compound & system & functional & remark & work function of the unfunctionalized surface [eV] \\
\hline
(100) face of bare copper & ordered monolayer of the phosphonic acid C11H25O3P (R-PO(OH)2 → RPO3H* + ½ H2, R = undecyl), 4.51 molecules per nm², 2 per cell & optB88-vdW on rev-vdW-DF2 geometries & not checked against measurements; noisy by about 0.05 eV & 4.85 \\